First-principles data

| Compound | Symmetry | Method | Formation energy [eV/atom] |
|---|---|---|---|
| Cu2BeSiSe4 | I-4 | DFT-r2SCAN | -0.51 |